Computed values

Q: What does rVV10 give for trigonal TiPd7Cu4 [P-3m1]?
A: The density of states N(E) averaged over approximately EF ± 0.4 eV is 0.722 states/eV per atom.

Task: estimate the DFT (r2SCAN) result for triclinic Sr2Ca3Zn2 [P-1].
Answer: density of states N(E) averaged over approximately EF ± 0.4 eV 1.074 states/eV per atom

Q: What does DFT (PBEsol) give for Au substituting for Mg in MgLa4Cu [P4/mmm] (25% Au)?
A: The density of states N(E) averaged over approximately EF ± 0.4 eV is 1.171 states/eV per atom.

Q: What does DFT (PBEsol) give for an Ag-on-Zn substitution (Ag(Zn)) in tetragonal Y2Pd4ZnSi3 [P-4m2] (1 in 4)?
A: The density of states N(E) averaged over approximately EF ± 0.4 eV is 0.563 states/eV per atom.

Task: estimate the r²SCAN+rVV10+SOC result for a neutral Pt-site vacancy (V(Pt)) (site 1 of 2) in hexagonal Pt2Ni12Si7 [P-6] (42-atom cell).
Answer: density of states N(E) averaged over approximately EF ± 0.4 eV 0.428 states/eV per atom

Task: estimate the DFT (r2SCAN) result for a Zn-on-Al substitution (Zn(Al)) (site 2 of 3) in monoclinic Ru6Al5P [C2/m] (1 in 10).
Answer: density of states N(E) averaged over approximately EF ± 0.4 eV 0.608 states/eV per atom

Task: estimate the HSE12s result for Cd substituting for Zn (site 2 of 3) in Y2AgZn4Al3 [C222] (1 in 12) (remark: doubtful).
Answer: density of states N(E) averaged over approximately EF ± 0.4 eV 0.321 states/eV per atom

Task: estimate the optB86b-vdW result for a neutral C vacancy (site 1 of 6) in GeSi3C3Sn [P1] (32-atom cell).
Answer: density of states N(E) averaged over approximately EF ± 0.4 eV 0.159 states/eV per atom

Task: estimate the DFT (PBEsol) result for an Ag-on-vanadium substitution (Ag(V)) in A15 V3Au (1 in 24).
Answer: density of states N(E) averaged over approximately EF ± 0.4 eV 1.278 states/eV per atom

Task: estimate the DFT (r2SCAN) result for a Hf-on-Nb substitution (Hf(Nb)) (site 2 of 2) in rhombohedral ordered Ta0.625Nb0.375C [R-3m] (11.1% Hf).
Answer: density of states N(E) averaged over approximately EF ± 0.4 eV 0.312 states/eV per atom

Task: estimate the LAK result for a neutral Ni vacancy (site 8 of 8) in Ni31Si12 [P321] (43-atom cell).
Answer: density of states N(E) averaged over approximately EF ± 0.4 eV 0.673 states/eV per atom

Q: What does BEEF-vdW give for a neutral C interstitial in Y5C [R-3m] (24-atom cell)?
A: The density of states N(E) averaged over approximately EF ± 0.4 eV is 1.186 states/eV per atom.

Q: What does DFT (r2SCAN) give for a neutral vanadium-site vacancy (v(V)) in hexagonal V3Pd4 [P6/mmm] (28-atom cell)?
A: The density of states N(E) averaged over approximately EF ± 0.4 eV is 0.916 states/eV per atom.

Task: estimate the WC result for a neutral S-site vacancy (V(S)) (site 3 of 6) in a sheet of TaSn3S6Se2 (36-atom cell).
Answer: density of states N(E) averaged over approximately EF ± 0.4 eV 0.252 states/eV per atom

Q: What does mBEEF give for CaTa3O8 [Cm]?
A: The density of states N(E) averaged over approximately EF ± 0.4 eV is 0.242 states/eV per atom.

Q: What does vdW-DF2 give for a neutral Sn-on-Ca antisite (next to 12 Au and 4 Sn) in Ca3Au8Sn3 [P-1] (28-atom cell)?
A: The density of states N(E) averaged over approximately EF ± 0.4 eV is 0.399 states/eV per atom.

Q: What does DFT (LDA) give for a neutral Ag-site vacancy (V(Ag)) (site 2 of 3) in tetragonal Ag3Cu [P4/nmm] (32-atom cell)?
A: The density of states N(E) averaged over approximately EF ± 0.4 eV is 0.286 states/eV per atom.

Task: estimate the DFT (PBEsol) result for a S-on-O substitution (S(O)) in cubic Zr3NbO [Pm-3m] (1 in 8).
Answer: density of states N(E) averaged over approximately EF ± 0.4 eV 0.886 states/eV per atom

Q: What does mBEEF give for tetragonal TaIr [I41/amd]?
A: The density of states N(E) averaged over approximately EF ± 0.4 eV is 0.553 states/eV per atom.

Q: What does OFR2 give for a Cd-on-Pb substitution (Cd(Pb)) in orthorhombic PbO2 (lead dioxide) [Pnma] (12.5% Cd)?
A: The density of states N(E) averaged over approximately EF ± 0.4 eV is 0.820 states/eV per atom.

Q: What does DFT (PBEsol) give for a Mg-on-Ni substitution (Mg(Ni)) in cubic strontium nickelate (1 in 8) (remark: doubtful)?
A: The density of states N(E) averaged over approximately EF ± 0.4 eV is 1.010 states/eV per atom, the spin polarization around the Fermi energy is -38.25 %, the total spin magnetic moment of the cell is 6.776 Bohr magnetons and the maximum site-projected spin moment is 0.358 Bohr magnetons.

Task: estimate the r²SCAN-L result for a neutral Si-on-Pd antisite (Si(Pd)) (11-fold site) in tetragonal YPd5Si [P4/mmm] (28-atom cell).
Answer: density of states N(E) averaged over approximately EF ± 0.4 eV 0.301 states/eV per atom

Task: estimate the SG4 result for a Cu-on-Co substitution (Cu(Co)) in cubic Y2CoZn [Fm-3m] (1 in 8).
Answer: density of states N(E) averaged over approximately EF ± 0.4 eV 0.717 states/eV per atom

Task: estimate the hybrid DFT (HSE06) result for orthorhombic YFeAl4 [Pmma].
Answer: density of states N(E) averaged over approximately EF ± 0.4 eV 0.371 states/eV per atom

Q: What does HISS+SOC give for a neutral Nb interstitial in Ta4Nb2C3 [P31m] (27-atom cell)?
A: The density of states N(E) averaged over approximately EF ± 0.4 eV is 0.278 states/eV per atom.

Task: estimate the r²SCAN+SOC result for neutral interstitial Pd (Pd(i)) in orthorhombic Pd3Sb2 [Ibam] (30-atom cell).
Answer: density of states N(E) averaged over approximately EF ± 0.4 eV 0.383 states/eV per atom

Task: estimate the DFT (PBEsol) result for a neutral Rh-on-Mg antisite (Rh(Mg)) in tetragonal MgRh2Al [P4/mmm] (32-atom cell).
Answer: density of states N(E) averaged over approximately EF ± 0.4 eV 0.449 states/eV per atom

Task: estimate the DFT (PBEsol) result for orthorhombic Ta7GeCo4 [Imma] (far pair) (remark: doubtful: the average over energy may be far from the value at the Fermi level itself, and can even change the other way).
Answer: density of states N(E) averaged over approximately EF ± 0.4 eV 0.903 states/eV per atom

Q: What does DFT (r2SCAN) give for a Ga-on-Sb substitution (Ga(Sb)) in rhombohedral PdPt2Sb2 [R-3m] (1 in 14)?
A: The density of states N(E) averaged over approximately EF ± 0.4 eV is 0.371 states/eV per atom.

Task: estimate the DFT (PBEsol) result for orthorhombic Ba7YAu2Ga2 [Imma] (far pair).
Answer: density of states N(E) averaged over approximately EF ± 0.4 eV 0.953 states/eV per atom

Q: What does DFT (PBEsol) give for Bi substituting for Cu in CaCu2O3 [Pmmn] (1 in 16)?
A: The density of states N(E) averaged over approximately EF ± 0.4 eV is 0.305 states/eV per atom.

Task: estimate the rev-vdW-DF2 result for monoclinic MnNiSe4 [C2/m].
Answer: density of states N(E) averaged over approximately EF ± 0.4 eV 0.546 states/eV per atom, spin polarization around the Fermi energy -17.54 % and maximum site-projected spin moment 2.640 Bohr magnetons